a collision-limit estimate on PBE0-D3(BJ) gives the gas-phase reaction Co(C5Me5)2 → Co(C5Me5) + C5Me5 (remark: not checked against measurements; a ground state's spin is unsure) a log10 k∞ (s⁻¹), upper bound, 200 °C of -19.4, a log10 k∞ (s⁻¹), upper bound, 300 °C of -12.4 and a log10 k∞ (s⁻¹), upper bound, 400 °C of -7.4.